Relaxed structures from a DFT study of the reaction Si2H6* → SiH3SiH2* + H* on Si-terminated tetragonal MoSi2(112) precovered with 6.5 Br per nm²

They can include metastable forms and reference structures, such as a clean host or a free molecule. Learned potentials proposed many of the starting structures, and made any amorphous part.

A slab (Br8Mo24Si60), relaxed in rev-vdW-DF2 with the first 48 atoms held:
92
Lattice="12.8556 0 0 -3.222 9.6417 0 0 0 27.5" pbc="T T F"
Si 3.178 3.18 6
Si 9.606 3.18 6
Si -0.039 6.394 6
Si 6.389 6.394 6
Si 3.172 9.608 6
Si 9.6 9.608 6
Si 5.609 2.397 6.673
Si 12.036 2.397 6.673
Si 2.392 5.611 6.673
Si 8.82 5.611 6.673
Si -0.825 8.825 6.673
Si 5.603 8.825 6.673
Mo 1.581 1.583 7.321
Mo 8.009 1.583 7.321
Mo 4.793 4.797 7.321
Mo 11.22 4.797 7.321
Mo 1.576 8.011 7.321
Mo 8.004 8.011 7.321
Si 3.982 0.769 7.968
Si 10.41 0.769 7.968
Si 0.765 3.983 7.968
Si 7.193 3.983 7.968
Si 3.977 7.197 7.968
Si 10.404 7.197 7.968
Si 3.196 3.199 8.641
Si 9.624 3.199 8.641
Si -0.02 6.413 8.641
Si 6.407 6.413 8.641
Si 3.191 9.627 8.641
Si 9.619 9.627 8.641
Mo 5.597 2.385 9.289
Mo 12.024 2.385 9.289
Mo 2.38 5.599 9.289
Mo 8.808 5.599 9.289
Mo -0.836 8.813 9.289
Mo 5.591 8.813 9.289
Si 1.57 1.571 9.937
Si 7.997 1.571 9.937
Si 4.781 4.785 9.937
Si 11.209 4.785 9.937
Si 1.564 7.999 9.937
Si 7.992 7.999 9.937
Si 4 0.787 10.609
Si 10.428 0.787 10.609
Si 0.784 4.001 10.609
Si 7.212 4.001 10.609
Si 3.995 7.215 10.609
Si 10.423 7.215 10.609
Mo -0.011 6.411 11.244
Mo 6.392 6.414 11.243
Mo 3.209 3.204 11.257
Mo 9.622 3.18 11.259
Mo 3.192 9.607 11.277
Mo 9.602 9.621 11.259
Si 5.631 2.405 11.877
Si 12.029 2.391 11.862
Si 2.394 5.614 11.868
Si 8.789 5.614 11.894
Si -0.8 8.82 11.851
Si 5.536 8.874 11.881
Si 4.823 4.836 12.601
Si 8.161 7.957 12.588
Si 11.237 4.784 12.734
Si 1.574 7.989 12.723
Si 1.584 1.573 12.753
Si 8.026 1.589 12.782
Mo 3.986 0.794 13.1
Mo 0.794 3.99 13.103
Mo -2.371 7.214 13.127
Mo 10.482 0.828 13.224
Mo 7.222 4.017 13.175
Mo 4.002 7.149 13.259
Si 6.274 0.19 13.838
Si 3.2 3.153 13.826
Si 9.647 3.152 13.822
Si -0.004 6.358 13.831
Si -3.176 9.56 13.843
Si 6.317 8.095 13.994
Si -0.532 2.332 14.458
Si 5.564 2.512 14.522
Si 2.418 5.462 14.48
Si 9.188 5.453 14.486
Si 6.083 5.827 14.532
Si -0.696 8.818 14.461
Br 3.45 8.402 15.63
Br 9.906 0.006 15.766
Br -0.532 2.38 16.718
Br 2.131 5.369 16.73
Br 9.431 5.449 16.732
Br -0.669 8.829 16.721
Br 5.595 2.187 16.768
Br 5.78 5.841 16.774
